| formula | symmetry | case | theory | remark | result |
|---|---|---|---|---|---|
| a Si dangling bond (backed by three C) with added H near the interface of SiO2 on 4H-SiC(1-100) | - | 0.4 Å into the 4H-SiC from interface 2 | r2SCAN meta-GGA | one site in one model; a lower structure may be missing; the same calculation in HSE06 missed its lab check | passivation reaction energy (negative if exothermic) exchanging atoms with H2 molecules (Fermi level at mid-gap of 4H-SiC) -0.82 eV |
| substrate-free ZrO₂ film with a thickness of 8 cation layers, cut parallel to the (011) plane of the polar Pca21 crystal | - | c as polar axis, both surfaces NH-substituted (1 NH for 1 O per 38 Å² on each), P+ and P− faces as cut | r2SCAN+rVV10 | not checked against measurements; the film left that phase as it relaxed, and what it became depends on the search | effective coordination number in cation layer 1 (counted from the polarization's positive face) 5.6; effective coordination number in cation layer 2 (counted from the polarization's positive face) 6.4; effective coordination number in cation layer 3 (counted from the polarization's positive face) 6.3; effective coordination number in cation layer 4 (counted from the polarization's positive face) 6.4; effective coordination number in cation layer 5 (counted from the polarization's positive face) 6.4; effective coordination number in cation layer 6 (counted from the polarization's positive face) 6.3 |
| reaction Ru(tmm)(CO)3* → Ru(tmm)(CO)2* + CO* on Al-terminated RuAl(100) | - | tmm: trimethylenemethane | harmonic transition-state theory on r2SCAN+rVV10//rev-vdW-DF2 | the same calculation in rev-vdW-DF2 missed its lab check on barriers; a bond is so stretched that an adsorbate may be little more than its pieces; DFT didn't follow the whole path | log10 of the backward rate constant in s⁻¹ (300 °C, per site at unit coverages) -5.0 |
| an isolated pair of neutral B and Co atoms | - | lowest electronic state found, classical scattering by the repulsive part of the potential, by centre-of-mass energy | scalar-relativistic PBE0 | not checked against measurements | momentum-transfer cross section (at 100 eV) 1.70 Å²; momentum-transfer cross section (at 300 eV) 0.981 Å²; momentum-transfer cross section (at 1000 eV) 0.436 Å²; momentum-transfer cross section (at 3000 eV) 0.176 Å² |
| H-terminated AlN(000-1) | - | reaction H* + H* → H2(g) (recombinative desorption) at two neighbouring top atoms (N-H and N-H), three out of four top-layer atoms carry H, 1.00 nm² simulation cell | r2SCAN+rVV10 | this method missed its lab check on barriers; a spin crossing wasn't calculated; its electronic state is in doubt; the path was followed in a higher electronic state | activation barrier 5.31 eV; reverse barrier (from the adsorbed products) 0.55 eV |
| the transition state in the aqueous oxidation of the Ge-Si bond of Ge(SiH3)(OH)2-SiH3 (a cluster model of SiGe) by H2O2 | - | no further explicit waters, etchant at 1 mol/L, one-step oxidation; at this point: Ge-O forms, Si-O forms, Ge-Si breaks, O-O breaks and H transfer | B3LYP-D4/C-PCM | - | Ge-Si distance (bond to the leaving group) 2.581 Å; magnitude of the imaginary frequency 563 cm-1; Ge-O distance (forming bond) 2.653 Å; angle between the forming bond and the bond to the leaving group 44 degrees |
| low-density non-crystalline InGaZnO₄ (mass density 5.24 g/cm³) | - | In atom (neighbours O at 2.13, 2.15, 2.17, 2.18, 2.22 and 2.45 Å; nearest metal In at 3.22 Å; 4.48 Å from the defect) at an O vacancy (charge +1; the missing O was bonded to 2 In and 1 Zn; nearest metals In at 2.0 Å, In at 2.0 Å, Zn at 2.2 Å, Zn at 3.1 Å and Ga at 3.1 Å) | LAK on r2SCAN geometries | a learned potential made the glass; this form is never the stable one in HSE06 | net s spin on the atom (in its PAW sphere) 0.003 electrons; net p spin on the atom (in its PAW sphere) 0.001 electrons; net d spin on the atom (in its PAW sphere) 0.001 electrons |
| bare Ru(0001) slab | - | (cyclopentadienyl)trimethoxohafnium adsorbed on a full inhibitor layer of acetic acid (bound by AcOH → C2H3O2* + ½ H2; 7.6 per nm²), lateral cell area: 1.57 nm² | r2SCAN+rVV10 | not checked against measurements | molecular adsorption energy (negative if bound) -0.55 eV |
| Li₅Ni₃N₃ | P-62m, #189 | r2SCAN-optimized geometry | DFT (PBEsol) | - | ballistic conductance per area (across the (0001) plane) 1.28 ×10¹⁵ S/m²; ballistic conductance per area (across the (10-10) plane) 0.121 ×10¹⁵ S/m²; ballistic conductance per area (across the (11-20) plane) 0.127 ×10¹⁵ S/m²; ballistic conductance per area (across the (10-11) plane) 1.09 ×10¹⁵ S/m² |
| one Sc atom on a suspended graphene membrane with a four-atom pore made by removing one C and the three atoms bonded to it | - | - | rev-vdW-DF2 on r2SCAN+rVV10 geometries | the same calculation in r2SCAN+rVV10 missed its lab check | binding energy (at its deepest site, against the free atom, positive if bound) 5.10 eV; energy relative to the free atom (at the transition state for passing through) -4.12 eV; energy relative to an adatom on the pristine sheet (at its deepest site) -3.55 eV; energy relative to an adatom on the pristine sheet (at the transition state for passing through) -2.57 eV |
| acac-covered Cu(111) | - | 1.41 nm² cell, acac: acetylacetonate | optB88-vdW//rev-vdW-DF2 | not checked against measurements | mean formation energy per adsorbate (5.0 per nm², against CH4(g), H2O(g) and H2(g)) 5.21 eV |
| monoclinic HfO₂ | P2₁/c, #14 | Mo at the Hf position (Mo_{Hf}), total magnetization (μB): 1 for q = +1, 2 for q = 0 | DD-r2SCAN | the host also self-traps holes; from an extrapolated curve; such barriers missed their lab check, and real ones can be far lower | classical capture barrier from the configuration-coordinate curves (hole capture at charge 0) 1.06 eV |
| isolated neutral Li–C diatomic system | - | lowest electronic state found, head-on collision, vs. center-of-mass energy | scalar-relativistic LDA | not checked against measurements | distance of closest approach (at 1 eV) 1.235 Å; distance of closest approach (at 3 eV) 1.136 Å; distance of closest approach (at 10 eV) 0.894 Å; distance of closest approach (at 30 eV) 0.630 Å; distance of closest approach (at 100 eV) 0.4166 Å; distance of closest approach (at 300 eV) 0.2654 Å |
| substrate-free Hf₀.₅Zr₀.₅O₂ film with a thickness of 6 cation layers, cut parallel to the (001) plane of the polar Pca21 crystal | - | polar axis c, Hf and Zr in alternate planes, at -3% biaxial strain, bare, faces named by its polarization as cut | HSE06 on r2SCAN+rVV10 geometries | not checked against measurements; the film left that phase as it relaxed, and what it became depends on the search; the k-mesh can miss a band edge | ionisation energy (polarization's positive face) 8.54 eV; ionisation energy (polarization's negative face) 8.53 eV; electron affinity (polarization's positive face) 3.18 eV; electron affinity (polarization's negative face) 3.18 eV; calculated band gap (counting any surface states) 5.35 eV |
| dissociation of adsorbed MoCl into adsorbed Mo and Cl on Mo(321) with 16.2 preadsorbed Si atoms per nm² | - | simulation cell of 1.11 nm² in the surface plane | harmonic transition-state theory on RPBE//rev-vdW-DF2 | the surface itself rearranges; the layer rearranges into a higher form than its reference, and a lower one may exist | log10 of the backward rate constant in s⁻¹ (300 °C, per site at unit coverages) 9.2 |
| alpha-quartz SiO₂ | P3₂21, #154 | F–C defect pair (F_{O}–C_{Si}), charge +1, C1 symmetry, local vibrational mode: the highest of 4 | RPBE at r2SCAN's lattice | its lab check passed, but had no case like this | harmonic wavenumber 1480 cm-1 |